Simulation summary

- Ba40RuBi16O15 (I4mm), (100) surface: r2SCAN+rVV10 surface energy 0.82 J/m2
- Ba₄Sb₂Te(310) surface (I4̄2d): DFT-r2SCAN surface energy 0.55 J/m2
- La₂Sr₃Te₂O₁₂(302̄) surface (P2₁/c): DFT-r2SCAN (remark: perhaps lowered by a distortion) surface energy 0.92 J/m2
- V₂PdO₆(101̄) surface (P1̄): r2SCAN+U+rVV10 surface energy 0.91 J/m2